Calculated properties

Formula & Symmetry & System & Functional & Remark & Electron work function [eV] & measured \\
\hline
HfZrSi2 & - & (100) film, about 11 Å thick (on the ordered crystal's own axes), with Sc for the outermost Zr & DFT-PBEsol & - & 3.61 & - \\
Au₃AgIn(112̄0) & P3m1 & d_slab = 9.2 Å & DFT-PBE & - & 4.62 & - \\
Sc₄InN₅(100) & C2/m & d_slab = 9.2 Å & DFT-PBEsol & - & 3.52 & - \\
half-Heusler MgNiBi(110) & F4̄3m & d_slab = 4.4 Å & DFT-PBE & - & 4.00 & - \\
ZrGeTe(100) & P4/nmm & d_slab = 3.8 Å & DFT (r2SCAN) & - & 4.55 & - \\
Cr₃Fe₄(100) & C2/m & d_slab = 8.3 Å & DFT-PBEsol & doubtful & 3.76 & - \\
MnFe₂Co(112̄0) & P3m1 & d_slab = 6.1 Å & DFT-PBE & doubtful & 4.29 & - \\
LiHg₃(0001) & P6₃/mmc & d_slab = 9.4 Å & rev-vdW-DF2 & - & 4.24 & - \\
VCoAg(100) & Imm2 & d_slab = 6.0 Å & DFT-PBE & doubtful & 4.22 & - \\
B19 MoIr(001) & Pmma & d_slab = 4.8 Å & DFT (r2SCAN) & - & 5.19 & - \\
FeB-type lanthanum monosilicide(010) & - & d_slab = 7.9 Å & DFT (r2SCAN) & - & 2.82 & - \\
ZrSnS₂Se₂ & Pm & atomically thin sheet, 2 monolayers & PBE+D3(BJ) & doubtful & 5.86 & - \\
rock-salt hafnium carbide(001) & Fm3̄m & d_slab = 11.6 Å & DFT (LDA) & - & 4.58 & HfC (Fm-3m): work function = 3.4 eV \\
Li₃ZnSn(112̄0) & R3m & d_slab = 4.6 Å & DFT-PBE & - & 3.47 & - \\
RuCoGa₂(110) & P4/mmm & d_slab = 8.2 Å & DFT-PBEsol & - & 4.92 & - \\
VAl(110) & P4/mmm & d_slab = 15.1 Å & DFT-PBEsol & - & 4.36 & - \\
titanium monosilicide (TiSi) & - & thin (100)-oriented layer, thickness ≈ 7 Å, Nb substituted for the outermost Ti & optB86b-vdW & - & 4.02 & - \\
ZrCuSiP(100) & P4/nmm & d_slab = 5.3 Å & DFT-PBEsol & - & 4.69 & - \\
ruthenium (Ru) & - & (0001) surface plane, d_slab = 8.6 Å & DFT-PBE & - & 5.02 & work function = 5.52 eV (single crystal, (0001) face, photoemission) \\
NaIn₂Ga₃O₆ & - & atomically thin sheet & PW91 & doubtful & 4.16 & - \\
AgCu₂Sn(100) & Pmn2₁ & d_slab = 6.7 Å & DFT-PBE & - & 4.45 & - \\
RuCuAl₂(110) & P4/mmm & d_slab = 4.3 Å & DFT-PBEsol & - & 4.78 & - \\
B20 nickel monosilicide(001) & P2₁3 & d_slab = 6.7 Å & DFT-PBE & - & 4.73 & NiSi (Pnma): work function = 4.84 eV (approximate value) \\
Hf₂V₂S₃Se₅ & - & atomically thin sheet & DFT (r2SCAN) & - & 5.64 & - \\